First-principles data

compound & case & theory & remark & decadic logarithm of the rate of uptake on adsorbate-free Si normalised to that on Al₂O₃ (lower bound, 400 °C) & decadic logarithm of the rate of uptake on adsorbate-free Si normalised to that on Al₂O₃ (lower bound, 500 °C) & decadic logarithm of the rate of uptake on adsorbate-free Si normalised to that on Al₂O₃ (lower bound, 600 °C) & upper limit at 400 °C of log10(uptake rate on bare Si / uptake rate on Al₂O₃) & upper limit at 500 °C of log10(uptake rate on bare Si / uptake rate on Al₂O₃) & upper limit at 600 °C of log10(uptake rate on bare Si / uptake rate on Al₂O₃) \\
\hline
bare (100)-oriented Si substrate with p(2×2)-ordered buckled dimers vs. an a-Al₂O₃ substrate with 7.2 surface OH groups/nm² & initial uptake of PH3 with no inhibitor, precursor gas at 10 Pa & transition-state theory on HSE06-D3(BJ)//r2SCAN+rVV10 (no better than guessing on published processes) & r2SCAN+rVV10 missed its lab check on sticking probabilities; first steps on ideal surfaces, not a film's selectivity; one patch of a glass that a learned potential made; the limits are for a further step that takes 1 s or no time; the slab has a lower form; this approach missed its lab check on selectivity; uptake on bare Si may be too low & 8.4 & 6.0 & 3.7 & 16.4 & 15.9 & 14.5 \\